Calculated properties

Tl segregated at the Σ7 (321)[-111] symmetric tilt grain boundary in fcc Au, one solute atom per 0.95 nm² by DFT (r2SCAN) (remark: not checked against measurements) -> free surface segregation energy E_seg (bulk Au substitutional reference, most stable site on either fracture surface, exothermic negative) -1.47 eV